First-principles data

| formula | symmetry | case | functional | remark | result |
|---|---|---|---|---|---|
| scandium yttrium aluminum nitride (Sc$_{2}$Y$_{2}$AlN$_{5}$) | No. 107 | - | PET-OMat-S (machine-learned potential) | - | ΔE$_{f}$ -1.6 eV/atom |
| yttrium scandium aluminum nitride (YSc$_{3}$Al$_{2}$N$_{6}$) | No. 8 | - | PET-MAD-S 1.6 (machine-learned potential) | without LO-TO splitting | ω$_{max}$(Γ) 761 1/cm |
| CdCl2-type cobalt chloride | - | -0.75% equibiaxial strain in (0001) | rev-vdW-DF2 | - | strain perpendicular to the (0001) plane 0.490 % |
| titanium molybdenum nitride (TiMoN$_{2}$) | No. 164 | at the lattice parameters of HfMoN$_{2}$ | PBEsol | doubtful | DOS near E$_{F}$ (about ±0.2 eV) 0.294 states/eV per atom |